1. reaction Al(CH3CH(CH2)CH3)3I* + TiI3* → Al(CH3CH(CH2)CH3)2I* + Ti(CH3CH(CH2)CH3)I3* on Al-terminated γ-TiAl(110): r2SCAN+rVV10//rev-vdW-DF2 (remark: the same calculation in rev-vdW-DF2 missed its lab check; the energy of spin polarization is rev-vdW-DF2's; the slab's lower magnetic state isn't used) barrier height from the separately adsorbed reactants 1.19 eV
2. the reaction CH2CHCH* + O* → CHCHCH* + OH* on Mo(110): RPBE//rev-vdW-DF2 barrier height from the separately adsorbed reactants 1.38 eV
3. NH3* + I* → NH2* + HI* over the Ni-terminated δ-Ni2Si (100) surface (cell axes b < a < c): rev-vdW-DF2 (remark: this method missed its lab check) barrier height from the separately adsorbed reactants 1.98 eV
4. surface step Co(CH3)Cl* + H* → CoCl* + CH4* on the (0001) face of cobalt: RPBE//rev-vdW-DF2 (remark: the saddle is only one stage's, and another may be higher; DFT didn't follow the whole path) barrier height from the separately adsorbed reactants 0.66 eV
5. reaction Al(CH3CH(CH2)CH3)* + H* → Al* + CH3CH(CH3)CH3* on Al-terminated RuAl(100): RPBE//rev-vdW-DF2 (remark: a lower minimum lies just before the saddle) barrier height from the separately adsorbed reactants 1.26 eV
6. CoH(ads) + H(ads) → Co(ads) + H2(ads) on Si-terminated CoSi2(111): optB88-vdW//rev-vdW-DF2 (remark: the same calculation in rev-vdW-DF2 missed its lab check; probably too high; only an estimate, as no saddle converged) barrier height from the separately adsorbed reactants 0.39 eV
7. surface step CH3C(O)2CHC(CH2)O* + O* → CH3C(O)2CHC(CH)O* + OH* on the (10-11) face of ruthenium: optB88-vdW//rev-vdW-DF2 (remark: the same calculation in rev-vdW-DF2 missed its lab check; close to its periodic image, so may depend on the cell's size) barrier height from the separately adsorbed reactants 1.69 eV
8. AlH(CH3)2 + IrCl(CO)3 → AlH(CH3)2Cl + Ir(CO)3 reaction with all species adsorbed on Al/Ir-terminated IrAl(110): optB88-vdW//rev-vdW-DF2 (remark: the same calculation in rev-vdW-DF2 missed its lab check; a bond is so stretched that an adsorbate may be little more than its pieces; the barrier may be far too high, as the path may not begin at the reactant's lowest pose; only an estimate, as no saddle converged) barrier height from the separately adsorbed reactants 0.78 eV